We ran PBEsol ΔSCF on r²SCAN+rVV10 geometries on an N atom (in C7H17HfN2O2; bonded to 2 C and Hf; one of 2 alike) of the adsorbed product of the step O-Hf(NEtMe)3* + HCOOH → O-Hf(NEtMe)2(O2CH)* + HNEtMe (earlier: Hf(NEtMe)4 binds at O-H and loses NEtMe as HNEtMe) on (101) face of alpha-cristobalite SiO<sub>2</sub> carrying 4.9 hydroxyls per square nanometre as single silanols (θ = 0.61 nm⁻²) (remark: its lab check passed, but had no case like this; the product may have lower forms) and found that its N 1s binding energy (referenced to the vacuum level of the adsorbate-free surface, calibrated to one measured line) is 403.48 eV.
When a surface N atom (bonded to 2 H and Al, and to Hf of the adsorbate; donating 2 H bonds to N; 0.1 Å above the adsorbate-free surface's top heavy atom) beside intact adsorbed Hf(NMe2)4 on AlN(10-10) with one NH<sub>2</sub> on each surface Al atom and one H on each surface N atom (θ = 1.08 nm⁻²) is calculated with PBEsol ΔSCF on r²SCAN+rVV10 geometries (remark: its lab check passed, but had no case like this), the N 1s binding energy (referenced to the vacuum level of the adsorbate-free surface, calibrated to one measured line) is 401.87 eV and the N 1s chemical shift referenced to the substrate's own N 1s line is 0.93 eV.
When an N atom (bonded to 2 C and Hf, and to Ir of the surface; one of 2 alike) of intact adsorbed Hf(NEtMe)4 on clean Ir(111) (θ = 0.63 nm⁻²) is calculated with RPBE ΔSCF on r²SCAN+rVV10 geometries (remark: its lab check passed, but had no case like this), the N 1s binding energy (referenced to the Fermi level, calibrated to one measured line) is 397.95 eV.
When an N atom (in a molecule with no bond to the surface; bonded to 2 C and Si; accepting an H bond from N; one of 2 alike) of intact adsorbed SiH2(NEt2)2 on β-Si3N4(0001) with 6.0 NH2 and 6.0 NH per nm² (coverage 0.67 per nm²) is calculated with HSE06 ΔSCF on r²SCAN+rVV10 geometries (remark: its lab check passed, but had no case like this), the N 1s binding energy (referenced to the vacuum level of the adsorbate-free surface, calibrated to one measured line) is 402.74 eV and the N 1s chemical shift referenced to the substrate's own N 1s line is 2.31 eV.